r²SCAN+rVV10 gives a P4mm PbTiO3(001) slab between two RuO2-terminated SrRuO3(001) electrodes held at the same potential (17 cation planes thick, ending in PbO, cubic perovskite SrRuO3 strained to fit the film, abrupt single-domain model, at the interface that the polarization points toward) (remark: not checked against measurements) a distance between the film's outermost cation plane and the first electrode plane of 1.71 Å, a first-layer buckling of the electrode of 0.12 Å, an area-normalized Bader charge of the adjacent half-electrode of -2.90 e/nm², a ⟨q_Bader⟩ of the film's outermost O atoms of -1.16 e and a signed distance from the film's outermost cation plane to its outermost oxygen atom (outward positive) of -0.32 Å.

binary-encounter-Bethe (BEB) theory on Hartree-Fock orbitals with an ωB97M-V threshold gives gaseous Nb(NtBu)Br (name: bromo(tert-butylimido)niobium) (remark: not checked against measurements; Hartree-Fock's electronic state may differ from DFT's) an electron-impact total ionization cross section (TICS) at 8 eV of 0.186 Å², an electron-impact total ionization cross section (TICS) at 10 eV of 0.634 Å², an electron-impact total ionization cross section (TICS) at 12 eV of 1.64 Å², an electron-impact total ionization cross section (TICS) at 15 eV of 4.22 Å², an electron-impact total ionization cross section (TICS) at 20 eV of 9.13 Å² and an electron-impact total ionization cross section (TICS) at 30 eV of 15.6 Å².

ωB97M-V//ωB97X-D3(BJ) predicts that N2 loss from the weakly bound gas-phase complex AgCl(N2)⁻ to give AgCl⁻ (remark: not checked against measurements) has a ΔE_diss(0 K) of 0.06 eV.

PBE0-D3(BJ)/SMD//B3LYP-D4 with no outer waters predicts that the aqueous conversion of [Ru(SO4)(H2O)5]⁺ (octahedral, doublet, ligand bound by 1 sulfuryl O) to [Ru(HSO4)(OH)(H2O)4]⁺ (octahedral, doublet, ligand bound by 1 sulfuryl O, protonated at sulfuryl O) (balanced by liquid water; ligand, in any protonation state: sulfate) (remark: not checked against measurements) has a Gibbs energy change under standard-state conditions at 25 °C of 8.4 kJ mol⁻¹.